formula  space group  functional  mean Bader charge (N) [e]  mean Bader charge (H) [e]  mean Bader charge (Mn) [e]  mean Bader charge (C) [e]  mean Bader charge (O) [e]
C$_{30}$H$_{24}$MnN$_{4}$O$_{8}$  P-1  r2SCAN+rVV10  -1.36  0.21  1.56  0.30  -1.28